Computed values

Calculations on an In atom (neighbours O at 2.11, 2.12, 2.14, 2.17 and 2.27 Å; nearest metal Ga at 3.04 Å; 2.3 Å from the defect) at an O vacancy (charge +1; the missing O was bonded to 1 In, 2 Ga and 1 Zn; nearest metals Ga at 1.8 Å, Ga at 2.3 Å, In at 2.3 Å, Zn at 2.8 Å and Ga at 3.4 Å) in amorphous In-Ga-Zn-O (In:Ga:Zn = 2:3:1) with LAK on r2SCAN geometries (remark: not checked against measurements; a learned potential made the glass; the isotropic part lacks core polarization; this form is never the stable one in HSE06) yield an isotropic ¹¹⁵In hyperfine coupling of 580 MHz, a principal ¹¹⁵In hyperfine value (smallest in size) of 542 MHz, a principal ¹¹⁵In hyperfine value (middle in size) of 543 MHz and a principal ¹¹⁵In hyperfine value (largest in size) of 655 MHz.
With transition-state theory on HSE06-D3(BJ)//r2SCAN+rVV10, we obtain for the etch step (*O)2Si(OH)2 + H3PO4(g) → (*O)Si(OH)2(OPO(OH)2) + *OH (H3PO4 breaking the Si-O back bond) on hydroxylated (0001) surface of α-quartz SiO2 with 9.7 geminal Si-OH groups per nm² (simulation cell of 1.44 nm²) (remark: r2SCAN+rVV10 missed its lab check on barriers) a log10 of the rate of crossing the barrier in s⁻¹ (from the gas at 1 Torr, per free site, 250 °C) of -10.4, a log10 of the rate of crossing the barrier in s⁻¹ (from the gas at 1 Torr, per free site, 600 °C) of -6.6, a log10 of the rate constant of crossing the barrier in s⁻¹ (from the adsorbed state, 25 °C) of -21.7, a log10 of the rate constant of crossing the barrier in s⁻¹ (from the adsorbed state, 250 °C) of -7.5 and a log10 of the rate constant of crossing the barrier in s⁻¹ (from the adsorbed state, 600 °C) of 0.0.
Calculations on interstitial N next to interstitial O in diamond cubic Si [Fd-3m] (charge 0, spin 1/2, about Cs symmetry, nucleus: Si with 4 Si at 2.37 to 2.43 Å, 3.3 Å from the atom with the most spin) with HSE06 (remark: this charge is never the stable one; the isotropic part lacks core polarization) yield a principal ²⁹Si hyperfine value (smallest in size) of -52.1 MHz, a principal ²⁹Si hyperfine value (middle in size) of -59.8 MHz and a principal ²⁹Si hyperfine value (largest in size) of -62.9 MHz.
Calculations on an overlayer of CHC on Al-terminated Al3Ta(110) (in-plane cell area 1.4 nm²) with optB88-vdW//rev-vdW-DF2 (remark: not checked against measurements; the surface itself rearranges; at best metastable in rev-vdW-DF2) yield a mean formation energy per adsorbate (11.5 per nm², against CH4(g) and H2(g)) of 3.53 eV.
Calculations on an O vacancy plus added NH near the interface between amorphous HfO2 and the amorphous InGa3Zn2O8 beneath it (0.7 Å from interface 1 on the amorphous InGa3Zn2O8 side) with TASK (remark: one site in one model; a metastable level in HSE06; the passivant doesn't stay bonded at the defect; includes a wider rearrangement of the stack; the same calculation in HSE06 missed its lab check) yield a transition level above valence band of amorphous InGa3Zn2O8 (+4/+3) of 1.61 eV and a transition level above valence band of amorphous InGa3Zn2O8 (+3/+2) of 1.46 eV.
Calculations on an In atom (bonded to 6 O at 2.12 to 2.40 Å) in amorphous InGaZnO4 of low density (5.24 g/cm³) (defect-free, quenched sample 2) with r2SCAN with semicore states (remark: such values missed their lab check, which had only other elements; a learned potential made the glass) yield a quadrupole coupling C_Q of ¹¹⁵In of 251 MHz.
With PBE0-D3(BJ) on r2SCAN+rVV10 geometries, we obtain for the reaction Si-CH3 + HF → Si-F + CH4 of one molecule with one Si-CH3 bond in porous organosilicate glass (SiCOH) with two methyl groups to three Si (modelled as Si27C18O45H54) (at one 1.84 Å bond picked for a low product, with the attacked Si bonded to 3 O and 1 C, and the leaving C to 3 H and 1 Si at angles of 109°, 111° and 113° to the bond) (remark: the glass is a bond-switching model) a calculated gap of the cell at Γ (before the molecule comes) of 7.77 eV, a calculated gap of the cell at Γ (with the molecule beside it, before it reacts) of 7.74 eV, a calculated gap of the cell at Γ (at the transition state) of 7.70 eV and a calculated gap of the cell at Γ (in the product) of 7.80 eV.
Calculations on a Si self-interstitial in zinc-blende SiGe (an ordered alloy, charge +2, Td symmetry, local vibrational mode: the 2nd highest of 2 found about its light atoms, mostly of atoms other than the defect's Si, 3-fold degenerate, in a phonon gap) with PBEsol at r2SCAN's lattice (remark: its lab check passed, but had no case like this; further local modes may be missing) yield a harmonic wavenumber (64-site cell, one k-point) of 322 cm-1.
Calculations on the recoil ejection of GeH from the surface of Ge(111), with one H on each top Ge atom (kick along the outward normal to the group GeH as a whole, which has 3 Ge-Ge bonds to the surface and whose Ge lies 1.55 Å below the highest atom, 1.25 nm² cell at 0 K) with r2SCAN+rVV10 on r2SCAN geometries (remark: the same calculation in r2SCAN missed its lab check on differences between elements' cohesive energies) yield a frozen-atom removal energy (to take neutral GeH far away with every atom frozen) of 5.80 eV.
With B2GP-PLYP-D3(BJ)//ωB97X-D3(BJ), we obtain for the gas-phase dissociation AlCpMe2 → AlCpMe + CH3 (remark: not checked against measurements) a bond dissociation energy at 0 K of 3.23 eV.
Calculations on interstitial O (charge -2; 0.8 Å into the amorphous HfO2 from the SiO2/HfO2 interface nearest the channel's lower face; nearest its centre are O at 0.0 Å, Hf at 2.0 Å and Hf at 2.1 Å) in a stack of HfO2/SiO2 bilayer on (110) silicon with PBEsol on HSE06 geometries (remark: atoms' shifts narrowly missed their lab check; one small model of the interface; includes a wider rearrangement of the stack) yield an initial-state O 1s binding-energy shift caused by the defect (one atom 3.3 Å from the defect's centre) of -0.76 eV, an initial-state O 1s binding-energy shift caused by the defect (one atom 3.5 Å from the defect's centre) of -0.26 eV, an initial-state O 1s binding-energy shift caused by the defect (one atom 3.6 Å from the defect's centre) of -0.18 eV and an initial-state Hf 4f binding-energy shift caused by the defect (one atom 3.6 Å from the defect's centre) of -0.49 eV.
Calculations on the gas-phase reaction CuCp2 → CuCp + Cp with ωB97M(2)//PBE0-D3(BJ) (remark: not checked against measurements) yield a bond dissociation enthalpy at 298 K of 207.8 kJ/mol.
With HSE06, we obtain for polar o-HfO2 co-doped on the cation sublattice with Y (3.12%) and Ta (3.12%) (stress-free, Hf30YTaO64 SQS supercell, one configuration) (remark: not checked against measurements) a mean optical permittivity of 4.43.
Calculations on an isolated S⁰–Br⁰ atom pair (lowest state identified, atoms colliding head-on, vs. initial relative kinetic energy) with scalar-relativistic LDA (remark: not checked against measurements) yield a distance of closest approach (at 1 eV) of 1.641 Å, a distance of closest approach (at 3 eV) of 1.581 Å, a distance of closest approach (at 10 eV) of 1.450 Å, a distance of closest approach (at 30 eV) of 1.265 Å, a distance of closest approach (at 100 eV) of 1.007 Å and a distance of closest approach (at 300 eV) of 0.745 Å.
Calculations on NbN (niobium mononitride) [Fm-3m, no. 225] ((110)[1-10] shear loading, all other σij = 0) with RPBE (remark: in r2SCAN the structure is unstable, or nearly so, even before it's strained) yield a true shear stress (at 1.4% shear strain) of 3.44 GPa, a true shear stress (at 3.5% shear strain) of 8.03 GPa, a true shear stress (at 7% shear strain) of 14.6 GPa, a true shear stress (at 10.5% shear strain) of 19.2 GPa, a true shear stress (at 14% shear strain) of 21.3 GPa and a true shear stress (at 17.5% shear strain) of 21.8 GPa.
With r2SCAN, we obtain for an O atom (of a hydroxyl; neighbours In at 2.22 Å (which has 6 O), In at 2.29 Å (6 O), In at 2.36 Å (7 O); H at 0.971 Å; 0.97 Å from the defect) at interstitial H (charge +1; as a hydroxyl; nearest metals In at 2.7 Å, Ga at 2.7 Å, In at 2.8 Å, In at 2.8 Å and Ga at 3.2 Å) in amorphous In-Ga-Zn-O (In:Ga:Zn = 4:2:3) (remark: such values missed their lab check; a learned potential made the glass) a quadrupole coupling C_Q of ¹⁷O of -6.70 MHz and a field-gradient asymmetry η of 0.18.
With HSE06 on r2SCAN+rVV10 geometries, we obtain for Hf0.5Zr0.5O2 in the monoclinic P21/c phase with cation-site fractions of 12.5% Y and 6.25% Ti and a compensating O-site vacancy fraction of 3.12% (stress-free, Hf13Zr13Y4Ti2O62 SQS supercell, one configuration) (remark: not checked against measurements) a highest filled level relative to the polar Pca21 phase's (aligned at the anions) of -0.01 eV and a lowest empty level relative to the polar Pca21 phase's (aligned at the anions) of 0.00 eV.
Calculations on the Pt(111)/w-Al0.67Sc0.33N(0001)/Pt(111) capacitor in short circuit (10 cation layers thick, ordered alloy with minority cations in zigzag chains, fcc Pt strained to match the film, abrupt interfaces, single domain) with LDA on r2SCAN+rVV10 geometries (remark: not checked against measurements) yield an out-of-plane electric field in the film (negative if it opposes the polarization) of 1.3 MV/cm.
With r2SCAN+rVV10, we obtain for HfCl4 adsorbed on a full inhibitor layer of CF3COOH (bound by CF3COOH + NH2* → C2O2F3* + NH3; 3.4 per nm²), less one molecule per cell, on amorphous Si3N4 with 4.3 NH2 and 4.3 NH per nm² (1.16 nm² cell) (remark: not checked against measurements; one patch of a glass that a learned potential made; the slab has a lower form) a molecular adsorption energy (negative if bound) of -1.03 eV.
Calculations on Ni2Si (dinickel silicide) [Pnma, no. 62] (0.2 at.% Ni-rich) with RPBE + transition-state theory with r2SCAN vibrations (remark: the same calculation in r2SCAN missed its lab check on diffusion in compounds; a lower path may exist) yield a Arrhenius activation energy at 300 °C of the net-transport (not tracer) diffusivity of Si (along b) of 1.35 eV, a log10 of the net-transport (not tracer) diffusivity of Si in cm²/s at 100 °C (along b) of -24.0, a log10 of the net-transport (not tracer) diffusivity of Si in cm²/s at 300 °C (along b) of -17.7 and a log10 of the net-transport (not tracer) diffusivity of Si in cm²/s at 400 °C (along b) of -15.9.
Calculations on Ti in an interstitial position in monoclinic hafnia (charge +1, spin 1/2, about Ci symmetry, nucleus: O with 1 Ti at 2.05 Å and 3 Hf at 2.08 to 2.19 Å, 2.05 Å from the atom with the most spin, mean of 2 alike) with HSE06 yield an isotropic ¹⁷O hyperfine coupling a of 1.47 MHz, an axial ¹⁷O hyperfine coupling b (A∥ = a + 2b) of -1.91 MHz, a quadrupole coupling eQVzz/h of ¹⁷O of 0.60 MHz, a field-gradient asymmetry η of 0.67, a net spin on the atom (in its Voronoi cell) of 0.019 electrons and a net p spin on the atom (in its PAW sphere) of 0.001 electrons.
Calculations on CH3CHCH2* dissociation to CH3CHCH* + H* on the CoAl(110) surface exposing both Al and Co with harmonic transition-state theory on optB88-vdW//rev-vdW-DF2 (remark: the same calculation in rev-vdW-DF2 missed its lab check on barriers) yield a log10 of the forward rate constant in s⁻¹ (200 °C) of 11.1, a log10 of the forward rate constant in s⁻¹ (300 °C) of 11.6, a log10 of the forward rate constant in s⁻¹ (400 °C) of 11.9, a log10 of the backward rate constant in s⁻¹ (300 °C, per site at unit coverages) of 8.3 and a log10 of the reaction probability per collision from the gas (300 °C) of 0.0.
With r2SCAN-D4//ωB97X-D3(BJ), we obtain for the gas-phase dissociation Cu(acac)(CNMe) → Cu(acac) + CNMe (CNMe: methyl isocyanide, acac: acetylacetonato) (remark: not checked against measurements) a bond dissociation energy at 0 K of 2.20 eV.
With ωB97M-V/SMD//B3LYP-D4 with no outer waters, we obtain for aqueous [Ge(C2H4NO2)(OH)4]⁻ (octahedral, singlet, ligand bound by 1 amine N and 1 carboxyl O; ligand, in any protonation state: glycinate) a HOMO energy of -10.056 eV, a LUMO energy (may be a diffuse state) of 0.786 eV, a continuum solvation energy of -328.8 kJ/mol and a dipole moment (about the center of mass) of 9.99 D.